Calculated properties

[a mean-field microkinetic model on rev-vdW-DF2 (worse than guessing on published processes)] plasma-free ALD of Co on Co(0001) from (EtCp)2Co with sequential O2 and CH3OH pulses, doses: 10 Pa for 2 s then 100 Pa for 10 s then 100 Pa for 10 s, with 5 s purges (remark: this model missed its lab check; may miss an oxide, with no Hubbard U; the model has no sink for the precursor's carbon, so any that stays limits growth; saturation is unsure, as dense layers rebuild the surface; self-limited growth): net Co growth per cycle (200 °C) = 0.53 atoms/nm², net Co growth per cycle (300 °C) = 1.1 atoms/nm², net Co growth per cycle (400 °C) = 0.54 atoms/nm²
[r2SCAN on HSE06 geometries] β-Si3N4 (space group P63/m), Si-site Pd, charge -3, spin 1/2, about C1 symmetry, nucleus: N with 3 Si at 1.72 to 1.77 Å, 3.14 Å from the atom with the most spin: quadrupole coupling eQVzz/h of ¹⁴N = -2.17 MHz, net spin on the atom (in its Voronoi cell) = 0.026 electrons
[HSE06] interstitial H defect in the near-interface region of a HfO2/SiO2/Si0.75Ge0.25(001) stack with the Si0.75Ge0.25 strained to match Si, 1.3 Å into the amorphous SiO2 from interface 1, the upper (001) face of Si0.75Ge0.25 against SiO2, bonded to 1 Si at charge +1, bonded to 1 Si at charge -1 (remark: one site in one model; one charge is only metastable; its rebonding leaves an atom further out short of a bond; this method missed its lab check; includes rebonding): vertical level above valence band of Si0.75Ge0.25 (charge 0 to -1) = 1.03 eV, relaxation energy after the vertical transition (charge 0 to -1) = 1.21 eV, mass-weighted displacement ΔQ between the charge states (0/-1) = 18.8 amu^½ Å
[r2SCAN+rVV10 on rev-vdW-DF2 geometries] bare tetragonal SrTiO3(001), TiO2-ended, ordered monolayer of the carboxylic acid C7H6O2 (R-COOH → RCOO* + H*, R = phenyl, H* on a surface anion), 3.3 molecules per nm², 1 per cell (remark: this kind of calculation missed its lab check; such changes were mostly too negative): change in work function on coating (the step in the vacuum level, with no band bending) = -1.11 eV
[r2SCAN+rVV10] amorphous InGaZnO4 with 6.9 OH per nm², band of the O-H stretch of OH bonded to Ga and In (mixed with the O-H stretch of OH bonded to two Zn; one mode per cell) at the reacting site after the step O-H* + O-SiH3* → (O)2SiH2* + H2 (earlier: SiH3(NiPr2) binds at O-H and loses NiPr2 as HNiPr2), 1.2 nm² cell (remark: such values missed their lab check in r2SCAN+rVV10; one small patch, and a learned potential made the glass; the product may have lower forms): harmonic wavenumber = 3768 cm-1, anharmonic wavenumber (Morse estimate) = 3581 cm-1, harmonic wavenumber with D in place of H = 2743 cm-1
[PBEsol ΔSCF on r2SCAN+rVV10 geometries] low-cristobalite SiO2 (101) facet terminated by single silanols at 4.9/nm², surface O atom (bonded to Si, and to Hf of the adsorbate; 0.3 Å below the adsorbate-free surface's top heavy atom) beside the adsorbed product of the step O-HfCl3* + Me2NNH2 → O-HfCl2(NHNMe2)* + HCl (earlier: HfCl4 binds at O-H and loses Cl as HCl), coverage 0.61 per nm² (remark: its lab check passed, but had no case like this; the product may have lower forms): core-level O 1s binding energy (from the vacuum level of the adsorbate-free surface, calibrated to one measured line) = 536.90 eV, core-level O 1s binding-energy shift (relative to the substrate's own line) = -1.04 eV
[optB88-vdW on rev-vdW-DF2 geometries] bare (111)-oriented silver surface, ordered monolayer of the amine C18H39N (R-NH2 → RNH2*, R = octadecyl), 4.63 molecules per nm², 1 per cell (remark: not checked against measurements): reaction energy per molecule (from the uncoated surface and the gas, negative if favourable) = -2.54 eV
[r2SCAN] amorphous Ga-Zn-O with Ga:Zn = 5:1, H atom (neighbours Ga at 1.61 Å (which has 4 O); nearest O at 2.50 and 2.56 Å) at an O vacancy with one H 2.1 Å away (charge -1; as H on metal; the missing O was bonded to 3 Ga; the metals nearest to the vacant site are Ga at 1.5 Å, Ga at 1.6 Å, Ga at 2.1 Å, Ga at 3.2 Å and Zn at 3.3 Å) (remark: such values missed their lab check, which had only other elements; a learned potential made the glass; metals trap two of the electrons): quadrupole coupling C_Q of ²H = 0.061 MHz, field-gradient asymmetry η = 0.24
[r2SCAN on HSE06 geometries] Si, substitutional Te complexed with substitutional Ge, charge +1, spin 1/2, about C3v symmetry, nucleus: Si with 4 Si at 2.36 Å, 4.47 Å from the atom with the most spin, mean of 3 alike (remark: probably depends on the cell's size; sensitive to the k-mesh): net spin on the atom (in its Voronoi cell) = 0.002 electrons
[RPBE on r2SCAN+rVV10 geometries] ferroelectric Pca2_1 Hf0.5Zr0.5O2(001) film sandwiched between Ti-terminated TiN(111) electrodes under short-circuit conditions, 8 cation planes thick, ordered alloy, rock-salt TiN strained to fit the film, abrupt single-domain model, polarization counted from cubic fluorite, polarized from bottom to top, with one added H atom between cation planes 5 and 6 from the bottom, one per 79 Å², neutral cell (remark: not checked against measurements; the film became distorted at an interface): formation energy of the added H (relative to H2 at 0 K, uncorrected) = 0.25 eV
[rev-vdW-DF2] Rh in place of one Ru atom 4.4 Å below the Ru(10-11) surface (remark: this method missed its lab check on pure metals): substitution energy (Rh taken from solid Rh, Ru returned to solid Ru) = -0.02 eV
[harmonic transition-state theory on r2SCAN+rVV10//rev-vdW-DF2] the reaction Si2H6* + F* → SiH3SiH2* + HF* on Si-terminated MnP-type RhSi(011) (axes b < a < c) precovered with 10.1 F per nm², 1.58 nm² cell (remark: the same calculation in rev-vdW-DF2 missed its lab check on clean surfaces' barriers; the surface itself rearranges; an adsorbed state may be short-lived; the layer has a lower arrangement that the search missed; the barrier may be too high, as the path starts above the reactants' lowest state; the layer rearranges into a lower form than its reference; may include a further rebuilding of the surface; a lower path, on which other bonds change too, may exist): log10 of the forward rate constant in s⁻¹ (200 °C, per site at unit coverages) = -19.9, log10 of the forward rate constant in s⁻¹ (300 °C, per site at unit coverages) = -14.1, log10 of the forward rate constant in s⁻¹ (400 °C, per site at unit coverages) = -10.0
[r2SCAN] wurtzite GaN (space group P63mc), Sc on Ga's site next to Si on Ga's site, charge +1, C1 symmetry, local vibrational mode: the 5th highest of 7, in a phonon gap: share of the mode's kinetic energy (on the defect's Si) = 0.39, share of the mode's kinetic energy (on a nearby Sc) = 0.10, share of the mode's kinetic energy (on an N 1.77 Å from the defect's Si) = 0.10, share of the mode's kinetic energy (on an N 1.78 Å from the defect's Si) = 0.07, share of the mode's kinetic energy (on an N 1.75 Å from the defect's Si) = 0.06, share of the mode's kinetic energy (on an N 1.79 Å from the defect's Si) = 0.05
[r2SCAN+rVV10] La2Si2O7 glass, one Kr atom, at one cell's lowest site, centred 1.35 Å from the nearest atom of the undisturbed glass, closest contact Kr to O 3.02 Å, at rest (remark: a learned potential made the glass; bonds of the glass change; counted from a lower form of the glass): harmonic wavenumber of the guest with the glass held still (highest mode) = 120 cm-1, harmonic wavenumber of the guest with the glass held still (2nd highest mode) = 100 cm-1, harmonic wavenumber of the guest with the glass held still (3rd highest mode) = 60 cm-1
[LDA on r2SCAN+rVV10 geometries] a free-standing (110) film of 6 cation layers cut from rutile (P42/mnm) GeO2, 2×1 cell, bare, doped with 2 N for O and 1 O vacancy per 36 Å² cell, dopants in the second cation layer (remark: the same calculation in r2SCAN+rVV10 missed its lab check): segregation energy from the film's middle (negative if favorable) = -0.162 eV per N
[harmonic transition-state theory on optB88-vdW//rev-vdW-DF2] bond-breaking step CH3N(CH2)CH2* → CH2NCH2* + CH3* on η2-CuAl(001) (b < c < a) terminated in Al/Cu (remark: the same calculation in rev-vdW-DF2 missed its lab check on barriers; a stray imaginary mode, so a lower structure may lie near): log10 of the forward rate constant in s⁻¹ (200 °C) = -3.4, log10 of the forward rate constant in s⁻¹ (300 °C) = -0.3, log10 of the forward rate constant in s⁻¹ (400 °C) = 2.0, log10 of the backward rate constant in s⁻¹ (300 °C, per site at unit coverages) = -6.0
[r2SCAN with semicore states] amorphous In-Ga-Zn oxide (In:Ga:Zn = 3:1:1), Ga atom (bonded to 5 O at 1.83 to 2.06 Å), defect-free, quenched sample 5 (remark: such values missed their lab check; a learned potential made the glass): quadrupole coupling C_Q of ⁷¹Ga = 22.9 MHz
[r2SCAN] amorphous In-Zn-O with In:Zn = 5:1, O atom (bonded to 3 In and 1 Zn; 2.79 Å from the defect) at an O vacancy holding one H (charge +1; as H on metal; the missing O was bonded to 4 In; nearest metals In at 2.1 Å, In at 2.2 Å, In at 2.2 Å, In at 2.4 Å and In at 3.8 Å) (remark: not checked against measurements; a learned potential made the glass; includes a lasting rearrangement of the glass; without the cell's charged background, about 0.2 eV higher per unit of positive charge; with the core hole its sign may differ): initial-state O 1s binding-energy shift (relative to its element's mean in the defect-free film) = 0.15 eV, initial-state O 1s binding-energy shift (relative to the same atom without the defect) = -0.11 eV
[r2SCAN] monoclinic HfO2(010) sandwiched between Pt(111) electrodes, Pt atom (bonded to 1 O at 2.00 Å and 9 Pt at 2.70 to 2.96 Å; bonded to the added O; in the electrode's outer plane) at interstitial O (1.9 Å into the monoclinic HfO2(010) from the electrode's outer plane) in a stack (remark: one small model of the interface): Bader charge of Pt (ground state) = 0.23 e
[PBEsol ΔSCF on r2SCAN geometries] zircon-type ZrSiO4, Si-site P complexed with Si-site P, charge 0, atom: P with 4 O at 1.53 to 1.55 Å, part of the defect (remark: such values missed their lab check, which had only other elements): core-level P 2p binding-energy shift (relative to P on Si's site at charge +1) = -0.27 eV
[r2SCAN] a-In–Ga–Zn–O with cation ratio In:Ga:Zn = 1:1:4, O atom (bonded to 1 In and 2 Zn; to 1 In and 3 Zn without the defect; 2.67 Å from the defect) at an O vacancy holding one H (charge +1; as H on metal; the missing O was bonded to 1 In and 3 Zn; nearest metals Zn at 1.8 Å, Zn at 1.8 Å, Zn at 2.0 Å, In at 2.4 Å and Ga at 3.6 Å) (remark: such values missed their lab check; a learned potential made the glass): quadrupole coupling C_Q of ¹⁷O = -5.15 MHz, field-gradient asymmetry η = 0.67
[r2SCAN] amorphous Ga-Zn-O with Ga:Zn = 2:1, O atom (bonded to 3 Ga; 3.48 Å from the defect) at an O vacancy (charge +2; the missing O was bonded to 2 Ga and 1 Zn; nearest metals Ga at 2.0 Å, Ga at 2.3 Å, Zn at 2.5 Å, Ga at 3.1 Å and Ga at 3.4 Å) (remark: such values missed their lab check; a learned potential made the glass; includes a lasting rearrangement of the glass): quadrupole coupling C_Q of ¹⁷O = 5.20 MHz, field-gradient asymmetry η = 0.19
[HSE06 ΔSCF on r2SCAN+rVV10 geometries] hydroxyl-covered monoclinic HfO2(001) with a bridging OH density of 7.6 × 10¹⁴ cm⁻², C atom (in C3H8HfN; bonded to 3 H and C) of the adsorbed product of the step O-H* + (O)2Hf(NEtMe)2* → (O)3Hf(NEtMe)* + HNEtMe (earlier: Hf(NEtMe)4 binds at O-H and loses NEtMe as HNEtMe, then the grafted group loses NEtMe as HNEtMe to another O-H), coverage 0.95 per nm² (remark: its lab check passed, but had no case like this; the product may have lower forms): core-level C 1s binding energy (from the vacuum level of the adsorbate-free surface, calibrated to one measured line) = 290.07 eV
[PBEsol ΔSCF on r2SCAN+rVV10 geometries] Ge(100)-(2×1), with one OH and one H on each dimer, and every OH on the same side of the row, Hf atom (in C11H24HfN3; bonded to 3 N and 5 C, and to O of the surface) of reacted HfCp(NMe2)3 (turned into C11H24HfN3 (with H from the slab, on O)), coverage 0.78 per nm² (remark: not checked against measurements; other products may be lower; less sure for a transition metal in a compound): core-level Hf 4f7/2 binding-energy shift (relative to Hf bonded to 3 N and 5 C in gaseous HfCp(NMe2)3) = -0.32 eV
[r2SCAN+rVV10 + harmonic transition-state theory on rescaled rev-vdW-DF2 geometries and vibrations] H in-diffusion at the ferromagnetic Ni(111) surface, the most weakly bound atom of an adsorbed layer of 14.7 H atoms/nm² (7 per cell), with the others left on the surface, from its most stable site up to 2.15 Å deep to that 2.15 to 4.3 Å deep, no tunneling (remark: not checked against measurements): log10 of the rate constant in s⁻¹ (200 °C) = 6.1, log10 of the rate constant in s⁻¹ (300 °C) = 7.3, log10 of the rate constant in s⁻¹ (400 °C) = 8.1
[rev-vdW-DF2] *Co(CH2CHCH2)(CO)3 decomposition to *Co(CH2CHCH2)(CO)2 + *CO over the Si-terminated (111) facet of CoSi2 already covered by 8.1 Cl adatoms per nm², 1.49 nm² cell (remark: this method missed its lab check on clean surfaces' barriers; the surface itself rearranges; the layer rearranges into a higher form than its reference, and a lower one may exist; the barrier may be far too high, as the top wasn't joined to the reactant; no saddle, as the path falls straight to the products): energy of the proposed path's top above the adsorbed reactant = 0.53 eV
[HSE06] monoclinic ZrO2 (space group P21/c), La on Zr's site next to Nb on Zr's site, charge +1, spin 1/2, about C1 symmetry, nucleus: Nb with 7 O at 1.87 to 2.30 Å, part of the defect, 4.65 Å from the atom with the most spin (remark: transition-metal guests' couplings missed their lab check; a lower, rearranged state exists): isotropic ⁹³Nb hyperfine coupling a = -0.32 MHz, axial ⁹³Nb hyperfine coupling b (A∥ = a + 2b) = 0.20 MHz
[r2SCAN] zinc-blende GaAs (space group F-43m), Si on Ga's site next to a vacancy of As, charge 0, Cs symmetry, local vibrational mode: the 3rd highest of 3 (remark: may lie within the host's longitudinal optical band): share of the mode's kinetic energy (on the defect's Si) = 0.47, share of the mode's kinetic energy (on an As 2.47 Å from the defect's Si) = 0.17, share of the mode's kinetic energy (on an As 2.44 Å from the defect's Si, the higher in share of 2 such) = 0.07, share of the mode's kinetic energy (on an As 2.44 Å from the defect's Si, the lower in share of 2 such) = 0.07, angle of the motion from a ⟨110⟩ direction (for the defect's Si) = 15 degrees
[rev-vdW-DF2] Cl on S's site beside Cl on S's site in the same plane in free-standing monolayer 2H-MoS2 (remark: a lower bound, as the guest's own compounds aren't counted; not checked against measurements): formation energy when neutral (Mo-rich, with Cl from Cl2 gas) = -0.68 eV, formation energy when neutral (S-rich, with Cl from Cl2 gas) = 1.99 eV
[transition-state theory with Eckart tunneling on r2SCAN-D4//ωB97X-D3(BJ)] bimolecular gas-phase insertion step GeH2 + AlCl3 → Al(GeH2Cl)Cl2 (remark: the same calculation in ωB97M-V missed its lab check on rates; in ωB97M-V at 300 °C it's limited by collisions, so only an upper bound; overstated, as the saddle lies below the reactants; may be far slower at low pressure): log10 of the rate constant in cm³ molecule⁻¹ s⁻¹ (100 °C, high-pressure limit) = -9.5, log10 of the rate constant in cm³ molecule⁻¹ s⁻¹ (200 °C, high-pressure limit) = -9.4, log10 of the rate constant in cm³ molecule⁻¹ s⁻¹ (300 °C, high-pressure limit) = -9.4, log10 of the rate constant in cm³ molecule⁻¹ s⁻¹ (400 °C, high-pressure limit) = -9.4
[r2SCAN+rVV10 on rescaled r2SCAN geometries] hexagonal B2 Hf1 (space group P6/mmm), Cl interstitial defect, most stable site, Cl taken from Cl2 gas (remark: not checked against measurements): solution energy (without zero-point energy) = 12.20 eV, solution energy (with zero-point energy from r2SCAN) = 12.29 eV
[r2SCAN+rVV10] wurtzite GaN co-doped with Li (4.17% of cation sites) and Hf (8.33% of cation sites), stress-free, one quasi-random Ga42Hf4Li2N48 cell, uniform polarization reversal through the layered hexagonal structure: volume per cation site (at the transition state) = 22.61 Å³, c/a ratio (at the transition state) = 1.396, calculated band gap (at the transition state) = 1.66 eV